| Compound | Symmetry | Functional | Result |
|---|---|---|---|
| monoclinic Rb2HoPuTe4 | P2/m, No. 10 | r²SCAN+rVV10 shifted to the HSE06 gap | n (λ = 589 nm, E nearly ⊥ ab) 2.41; n(589 nm) at 4° from the a axis 2.73; refractive index nb at 589 nm 2.76 |
| orthorhombic La3CuO2Se3 | Pnma, No. 62 | r²SCAN shifted to the HSE06 gap | refractive index along the a axis at 589 nm 3.09; refractive index nb at 589 nm 3.37; refractive index n in the crystallographic c direction at λ = 589 nm 3.07 |
| Ca3AsP2 | P-62m | r²SCAN+rVV10 shifted to the HSE06 gap | ordinary refractive index at 589 nm 2.81; refractive index n in the crystallographic c direction at λ = 589 nm 4.08 |
| SrMnSn2Br8 | P2/m | r²SCAN+U+rVV10 shifted to the HSE06 gap | n(589 nm) at 39° from the a axis 2.21; refractive index nb at 589 nm 2.23; principal refractive index at 589 nm (axis inclined 40° to c) 2.25 |
| monoclinic Tl2SrPuCl8 | P2/m, No. 10 | r²SCAN+rVV10 shifted to the HSE06 gap | n(589 nm) at 22° from the a axis 1.97; principal refractive index at 589 nm (axis inclined 23° to c) 2.00; refractive index nb at 589 nm 2.04 |
| tetragonal Mn3In4Cl10 | I4/mmm, No. 139 | r²SCAN+U+rVV10 shifted to the HSE06 gap | ordinary refractive index at 589 nm 2.12; refractive index n in the crystallographic c direction at λ = 589 nm 2.14 |
| tetragonal Cs2CuCl2F4 | I4/mmm, No. 139 | r²SCAN shifted to the HSE06 gap | ordinary refractive index at 589 nm 1.61; refractive index n in the crystallographic c direction at λ = 589 nm 2.27 |
| tetragonal MgBeTe2 | P-4m2, No. 115 | r²SCAN+rVV10 shifted to the HSE06 gap | ordinary refractive index at 589 nm 2.59; refractive index n in the crystallographic c direction at λ = 589 nm 2.60 |